First-principles data

gas-phase protolytic ligand exchange between WCl₆ and (CH₃)₃CNH₂ forming W((CH₃)₃CNH)Cl₅ and HCl by transition-state theory with Eckart tunneling on ωB97M-V//ωB97X-D3(BJ) (remark: this method missed its lab check on rates) -> log10 of the reaction probability per collision (100 °C, high-pressure limit) -17.5, log10 of the reaction probability per collision (200 °C, high-pressure limit) -15.0, log10 of the reaction probability per collision (300 °C, high-pressure limit) -13.4, log10 of the reaction probability per collision (400 °C, high-pressure limit) -12.3
amorphous In-Ga-Zn-O (In:Ga:Zn = 1:1:4), O atom (bonded to 4 Zn; 3.33 Å from the defect) at an O vacancy (charge 0; the missing O was bonded to 4 Zn; nearest metals Zn at 1.6 Å, Zn at 1.7 Å, Zn at 1.8 Å, Zn at 1.8 Å and Ga at 3.5 Å) by LAK on r2SCAN geometries (remark: such values missed their lab check; a learned potential made the glass) -> quadrupole coupling C_Q of ¹⁷O 1.72 MHz
amorphous Ga-Zn mixed oxide with a molar Ga-to-Zn ratio of 1:2, O atom (bonded to 1 Ga and 2 Zn; 2.77 Å from the defect) at an O vacancy (charge +2; the missing O was bonded to 2 Ga and 2 Zn; nearest metals Zn at 2.1 Å, Ga at 2.5 Å, Ga at 2.6 Å, Ga at 2.6 Å and Zn at 2.7 Å) by LAK on r2SCAN geometries (remark: such values missed their lab check; a learned potential made the glass) -> quadrupole coupling C_Q of ¹⁷O 2.94 MHz
diamond cubic Si (space group Fd-3m), Au on Si's site next to interstitial Fe, charge -1, spin 2, about Cs symmetry, nucleus: Si with 4 Si at 2.36 Å, 6.05 Å from the atom with the most spin, mean of 2 alike by HSE06 (remark: the ground state is unsure; the isotropic part lacks core polarization) -> isotropic ²⁹Si hyperfine coupling a -5.22 MHz, axial ²⁹Si hyperfine coupling b (A∥ = a + 2b) -0.60 MHz
otherwise clean GaP(110), reaction Ga(C2H5)2* → GaC2H5* + H* + C2H4(g) (β-hydride elimination; the group's β H atom goes to a surface Ga atom that is three or more bonds from its site) at two bonded surface atoms (Ga-H and P-Ga(C2H5)2), 1.25 nm² cell by r2SCAN+rVV10 (remark: not checked against measurements) -> activation barrier 1.24 eV, reverse barrier (from the adsorbed products) 0.49 eV, overall barrier (largest rise from any state to a later one, desorption included) 1.42 eV
gaseous Zr(vinyl)4, name: tetravinylzirconium by binary-encounter-Bethe (BEB) theory on G0W0 levels//ωB97X-D3(BJ) (remark: not checked against measurements) -> total electron-impact ionization cross section at 70 eV 27.3 Å², total electron-impact ionization cross section at 100 eV 26.1 Å², total electron-impact ionization cross section at 200 eV 20.3 Å², total electron-impact ionization cross section at 500 eV 11.7 Å², total electron-impact ionization cross section at 1000 eV 7.05 Å²
non-crystalline SiO₂ with OH, rearranged, then with added HCl at an areal density of 2.8 nm⁻², recoil ejection of Cl from the surface, kick along the outward normal to the Cl atom, which has no covalent bonds to the surface and lies 0.25 Å below the highest atom, 1.45 nm² cell at 0 K, one trajectory after a recoil of 1.915 eV by r2SCAN molecular dynamics (remark: may be off, as the trajectory didn't conserve energy well; a learned potential made the glass) -> angle of its flight from the normal (as the HCl comes clear) 53 degrees, kinetic energy of its lateral motion (as the HCl comes clear) 0.20 eV, kinetic energy of its rotation and vibration (as the HCl comes clear) 0.02 eV, kinetic energy of the slab (as the HCl comes clear) 0.34 eV, largest displacement in the slab (as the HCl comes clear) 2.31 Å
RhH(PF₃)₄ adsorbed on the Rh(111) surface precovered with 5.7 × 10^14 CO/cm², A = 1.57 nm² by RPBE//rev-vdW-DF2 (remark: the same calculation in rev-vdW-DF2 missed its lab check on clean surfaces) -> adsorption energy (negative if bound) 2.22 eV
added Ru atom in a-As₂Se₃, q = +1, midgap Fermi level, mean over the most stable site in each supercell by DD-PBE0 on r2SCAN geometries (remark: not checked against measurements; a learned potential made the glass; the guest binds to a flaw of the glass in some cells) -> solution energy (against a free Ru atom) -5.88 eV
CaTiO₃ in the perovskite structure with 4 Nd and 4 Al substituting for Ca and Ti, respectively, per 8 f.u., stress-free P1 structure, one SQS configuration, axes of the pseudocubic cell with a ≤ b ≤ c by PBEsol on r2SCAN+rVV10 geometries (remark: not checked against measurements) -> mean Born effective charge of Ca along a 2.55 e, mean Born effective charge of Ca along b 2.64 e, mean Born effective charge of Ca along c 2.63 e, mean Born effective charge of Nd along a 3.96 e, mean Born effective charge of Nd along b 4.09 e, mean Born effective charge of Nd along c 4.13 e
gaseous InBr3(NHMe2), name: tribromo(dimethylamine)indium by G0W0@ωB97X-D3(BJ)//ωB97X-D3(BJ) -> binding energy of occupied level 1 (counted from the highest, with levels of like energy grouped) 10.3 eV
hydroxylated anatase TiO2(001), with 4.7 terminal OH per nm², C atom (in CH3O3S; bonded to 3 H and S) of the adsorbed product of the step OH* + MeSO3H → O3SMe* + H2O, coverage 0.78 per nm² by PBEsol ΔSCF on r2SCAN+rVV10 geometries (remark: its lab check passed, but had no case like this; the real surface's full reconstruction is left out; the product may have lower forms) -> core-level C 1s binding energy (from the vacuum level of the adsorbate-free surface, calibrated to one measured line) 291.06 eV
N vacancy near the Si₃N₄/polar-Al₀.₂₅Ga₀.₇₅N interfaces, 5.5 Å into the amorphous Si3N4 from interface 1, the metal face, (0001), of Al0.25Ga0.75N against Si3N4, at a site bonded to 3 Si, Fermi level at the VBM of Al0.25Ga0.75N, against N2 molecules by HSE06 (remark: one site in one model; the defect moves or rebonds away from this site; not checked against measurements) -> formation energy (charge +1) -0.43 eV, formation energy (charge 0) 2.78 eV, formation energy (charge -1) 4.68 eV
Si₄O₅N₂ on (001) silicon, Si atom (bonded to 1 H at 1.47 Å, 1 N at 1.71 Å and 2 Si at 2.33 to 2.35 Å; bonded to the added H; 1.2 Å into the Si from the interface) at interstitial H (charge 0; spin moment 1 μB; at the interface) in a stack by HSE06 (remark: one small model of the interface; atoms move off their sites) -> intrinsic-atomic-orbital (IAO) charge of Si (ground state) 0.58 e
pristine RuAl(110), ordered monolayer of the carboxylic acid C19H38O2 (R-COOH → RCOO* + ½ H2, R = octadecyl), 5.32 molecules/nm², 2 per cell by BEEF-vdW on rev-vdW-DF2 geometries (remark: not checked against measurements; r2SCAN+rVV10's magnetism here may be an artefact) -> reaction energy per molecule (from the uncoated surface and the gas, negative if favourable) -2.10 eV, work function of the uncoated surface 4.91 eV
isolated slab with 7 metal-atom layers built from bulk P42/nmc Hf₀.₅Zr₀.₅O₂ in the (112) orientation, bare slab with cations ordered in alternating Hf and Zr planes, Miller indices for a 3.6 × 3.6 × 5.2 Å cell by r2SCAN+rVV10 (remark: the same calculation in HSE06 missed its lab check; it may have no barrier to the lower form; only metastable; the k-mesh can miss a band edge) -> ionisation energy (from the bulk band edge, face with the higher vacuum level) 7.24 eV, ionisation energy (from the bulk band edge, face with the lower vacuum level) 7.11 eV
a-Al₂O₃-coated a-InGaZn₄O₇, O atom (bonded to 1 H at 1.00 Å, 1 Al at 1.91 Å and 2 Zn at 2.02 Å; bonded to the added H; 0.5 Å into the amorphous InGaZn4O7 from the interface) at W on Zn's site with added H (charge +5; 1.9 Å into the amorphous InGaZn4O7 from the interface) in a stack by PBEsol ΔSCF on HSE06 geometries (remark: atoms' shifts narrowly missed their lab check; one small model of the interface; includes a wider rearrangement of the stack; an unsure alignment) -> core-level O 1s binding-energy shift (relative to the mean line inside the amorphous InGaZn4O7 without the defect) 2.06 eV, initial-state part of the O 1s shift (relative to the mean line inside the amorphous InGaZn4O7 without the defect) 1.06 eV, final-state (screening) part of the O 1s shift (relative to the mean line inside the amorphous InGaZn4O7 without the defect) 1.00 eV
amorphous In-Ga-Zn-O (In:Ga:Zn = 1:1:2), O atom (bonded to 1 In, 1 Ga and 1 Zn at 1.83 to 2.18 Å), non-defective cell, melt-quench realization 8 by r2SCAN (remark: such values missed their lab check; a learned potential made the glass) -> quadrupole coupling C_Q of ¹⁷O 3.28 MHz, field-gradient asymmetry η 0.68
oxidation of Ge(OH)₂F–SiH₃ (SiGe model cluster) at the Ge–Si bond by CH3COOOH(aq), 1 M etchant, +3 explicit H2O, multi-step oxidation by LC-ωPBE-D3(BJ)/SMD//B3LYP-D4 (remark: this method missed its lab check) -> Gibbs energy of the first intermediate relative to the separated reactants (adduct, 25 °C) 43.0 kJ/mol, Gibbs energy of the second transition state relative to the separated reactants (Si-O forms and Ge-O breaks, 25 °C) 70.6 kJ/mol, Gibbs energy of the second intermediate relative to the separated reactants (with the bond whole, 25 °C) 69.6 kJ/mol, Gibbs energy of the third transition state relative to the separated reactants (Ge-O forms, Ge-Si breaks, O-O breaks and H transfer, 25 °C) 77.0 kJ/mol
AlN, Al-site Y next to interstitial N, charge 0, spin 1/2, about Cs symmetry, nucleus: N with 4 Al at 1.88 to 1.91 Å, 2.79 Å from the atom with the most spin, mean of 2 alike by HSE06 -> isotropic ¹⁴N hyperfine coupling a 5.59 MHz, axial ¹⁴N hyperfine coupling b (A∥ = a + 2b) 1.54 MHz, quadrupole coupling eQVzz/h of ¹⁴N 0.42 MHz, field-gradient asymmetry η 0.70, net spin on the atom (in its Voronoi cell) 0.027 electrons, net s spin on the atom (in its PAW sphere) 0.002 electrons
clean germanium (001) surface with a 2×1 reconstruction, reaction SnH4(g) → SnH3* + H* (dissociative adsorption; SnH3 goes to the Sn atom and H to the Ge atom) at the two atoms of one dimer (bare Ge and bare Sn), surface supercell of 2.56 nm² by transition-state theory on HSE06-D3(BJ)//r2SCAN+rVV10 (remark: r2SCAN+rVV10 missed its lab check on barriers; one fragment hasn't reached its own site) -> log10 of the rate constant of crossing the barrier in s⁻¹ (from the adsorbed state, 300 °C) 10.4, log10 of the rate constant of crossing the barrier in s⁻¹ (from the adsorbed state, 400 °C) 10.6, log10 of the rate constant of crossing the barrier in s⁻¹ (from the adsorbed state, 500 °C) 10.8
amorphous SiO₂ containing one OH for every six silicon atoms (simulated as Si₃₆O₇₅H₆), one NO molecule, at one cell's bottleneck, in a ring of 7 Si and 7 O atoms, centred 2.02 Å from the nearest atom of the undisturbed glass, closest contact O to H 2.38 Å by r2SCAN+rVV10 (remark: the glass is a bond-switching model; the search can miss sites where the gas takes an electron or reacts; the top is approximate, as no saddle converged) -> length of the hop over the barrier 4.8 Å, largest net move of an atom of the glass in the hop over the barrier 1.3 Å, barrier of that single hop from its shallower side (at coarser settings) 0.30 eV, barrier of that single hop from its deeper side (at coarser settings) 1.02 eV
gas-phase dissociation MgCpCl⁺ → MgCp⁺ + Cl by ωB97M-V//ωB97X-D3(BJ) (remark: not checked against measurements) -> dissociation energy at 0 K 2.61 eV
WN (space group Pm-3m), B trapped at a vacancy of W, B next to 3 N, including the vacancy's formation, B taken from B2H6 with release of H2, removed W referred to the pure element by r2SCAN (remark: not checked against measurements) -> solution energy (without zero-point energy) 3.03 eV, solution energy (with zero-point energy) 2.73 eV
SiH₂I₂* → SiHI₂* + H* step on a NiSi(111) slab with Ni/Si termination and 1.3 iPr-amd per nm² already adsorbed, 1.54 nm² cell, iPr-amd: N,N'-diisopropylacetamidinate by rev-vdW-DF2 (remark: this method missed its lab check on clean surfaces' barriers; any barrier to entering the layer is left out) -> energy of the transition state relative to the gas-phase reactant -0.51 eV
amorphous In-Ga-Zn-O (In:Ga:Zn = 4:1:1), Zn atom (bonded to 4 O; 3.98 Å from the defect) at an O vacancy with one H 2.9 Å away (charge -1; as H on metal; the missing O was bonded to 3 In and 1 Zn; the metals nearest to the vacant site are In at 1.9 Å, In at 2.1 Å, Zn at 2.2 Å, In at 2.2 Å and In at 3.6 Å) by r2SCAN (remark: not checked against measurements; a learned potential made the glass; it may ionize in a larger cell; metals trap two of the electrons, and in HSE06 such forms are almost never as stable as charge +1; without the cell's charged background, about 0.2 eV higher per unit of positive charge; with the core hole its sign may differ) -> initial-state Zn 1s binding-energy shift (relative to its element's mean in the defect-free film) -0.10 eV, initial-state Zn 1s binding-energy shift (relative to the same atom without the defect) -0.04 eV
amorphous In-Zn mixed oxide with a molar In-to-Zn ratio of 1:1, In atom (bonded to 6 O; 2.56 Å from the defect) at interstitial H (charge +1; as a hydroxyl; nearest metals In at 2.6 Å, In at 2.6 Å, In at 2.8 Å, Zn at 2.9 Å and Zn at 3.1 Å) by r2SCAN (remark: not checked against measurements; a learned potential made the glass; without the cell's charged background, about 0.2 eV higher per unit of positive charge; with the core hole its sign may differ) -> initial-state In 1s binding-energy shift (relative to its element's mean in the defect-free film) 0.16 eV, initial-state In 1s binding-energy shift (relative to the same atom without the defect) 0.18 eV
HfO2 (space group Pca21), N on O's site next to Si on Hf's site, charge 0, spin 1/2, on the O site with 3 Hf at a mean 2.10 Å, about C1 symmetry, nucleus: O with 1 Si at 1.97 Å and 3 Hf at 2.14 to 2.30 Å, 2.64 Å from the atom with the most spin by DD-PBE0 on HSE06 geometries (remark: this charge is never the stable one; the electron may be partly the host's own) -> isotropic ¹⁷O hyperfine coupling a -8.40 MHz, axial ¹⁷O hyperfine coupling b (A∥ = a + 2b) -4.21 MHz, quadrupole coupling eQVzz/h of ¹⁷O -1.80 MHz, net spin on the atom (in its Voronoi cell) 0.024 electrons
aqueous-phase oxidation by peroxyacetic acid of the Si-Si bond in silicon modeled as a SiF₃-SiH(SiH₃)₂ cluster, 1 M etchant, +3 explicit H2O, multi-step oxidation by ωB97M-V/C-PCM//B3LYP-D4 (remark: this method missed its lab check) -> Gibbs energy of the reactant complex relative to the separated reactants (25 °C) 29.2 kJ/mol, Gibbs energy of the first transition state relative to the separated reactants (Si-O forms and H transfer, 25 °C) 42.2 kJ/mol, Gibbs energy of the intermediate relative to the separated reactants (adduct, 25 °C) 39.2 kJ/mol, Gibbs energy of the second transition state relative to the separated reactants (2 Si-O bonds form, Si-Si breaks and O-O breaks, 25 °C) 62.6 kJ/mol, Gibbs energy of the product complex relative to the separated reactants (25 °C) -496.3 kJ/mol
bare Ge(100) p(2×2) surface with tilted dimers, surface Ge atom (bonded to 3 Ge, and to Cl of the adsorbate; 0.5 Å below the adsorbate-free surface's top heavy atom) beside the adsorbed product of the step AlCl3 → AlCl2* + Cl*, θ = 0.78 nm⁻² by r2SCAN+rVV10 (remark: the product may have lower forms) -> shortest bond length Ge-Ge 2.46 Å, longest bond length Ge-Ge 2.52 Å, bond length Ge-Cl (to the adsorbate) 2.19 Å
alpha-Al2O3 (space group R-3c), N on O's site next to interstitial Cu, charge +1, spin 1/2, about C1 symmetry, nucleus: N with 4 Al at 1.88 to 2.00 Å and 1 Cu at 1.90 Å, part of the defect, 1.9 Å from the atom with the most spin by r2SCAN on HSE06 geometries -> quadrupole coupling eQVzz/h of ¹⁴N 2.18 MHz, net spin on the atom (in its Voronoi cell) 0.196 electrons
the gas-phase dissociative electron attachment e⁻ + Mn(NH2)(CO)3 → Mn(CO)3 + NH2⁻ by r2SCAN-D4//ωB97X-D3(BJ) (remark: not checked against measurements; the double hybrid and the other functionals disagree) -> thermochemical threshold energy at 0 K 2.90 eV